DFT results

- Ta<sub>4</sub>VC<sub>2</sub>N<sub>3</sub> (P3m1): mBEEF formation energy -0.77 eV/atom